InGaZnO4 (amorphous, low density, 5.24 g/cm³), O atom (bonded to 1 In, 1 Ga and 1 Zn; 2.72 Å from the defect) at interstitial H (charge +1; as a hydroxyl; nearest metals Ga at 2.4 Å, Zn at 2.4 Å, In at 3.1 Å, Ga at 3.3 Å and Ga at 3.3 Å) | HSE06 on r2SCAN geometries (remark: such values missed their lab check; a learned potential made the glass) | quadrupole coupling C_Q of ¹⁷O: 5.05 MHz